Computed values

MnSe [P-3m1], biaxial ε∥ = +2%, (0001) plane by mTASK → theoretical band-gap energy 3.02 eV; vs observed: unstrained MnSe (NaCl type, Fm-3m): band gap 2.5 eV
C6H4F8N2O6 [P-1], at p = 0.5 GPa by LMBJ → theoretical minimum direct band gap 6.410 eV
EuIn2 [Imma] by DFT-r2SCAN → bulk modulus B0 42 GPa
Al7P2As3Bi2 [R3m], biaxial ε∥ = +0.8%, (0001) plane by DFT-HSE06 → theoretical band-gap energy 0.40 eV